Within r2SCAN on HSE06 geometries, a vacancy of In in bixbyite In2O3 (space group Ia-3) (charge -2, spin 1/2, on the In site with 6 O at a mean 2.19 Å, about C1 symmetry, nucleus: In with 6 O at 2.11 to 2.24 Å, 2.23 Å from the atom with the most spin) (remark: this charge is never the stable one) is found to have a ¹¹⁵In nuclear quadrupole coupling constant of 142 MHz and a spin density integrated over the atom's Voronoi cell of -0.006 electrons.